First-principles data

* dangling-bond center on nitrogen bonded to two silicon atoms in the interfacial region of SiO2 on Si3N4, 6.0 Å from interface 2 on the amorphous Si3N4 side: TASK (remark: one site in one model; the glass itself may hold the carrier; the same calculation in HSE06 missed its lab check) transition level above valence band of amorphous Si3N4 (0/-1) 0.79 eV